Calculated properties

Formula; Symmetry; Theory; Electronic DOS in a window of about ±0.2 eV centered on the Fermi energy [states/eV per atom]
SnMoS3Te; P3m1; r2SCAN+rVV10; 0.389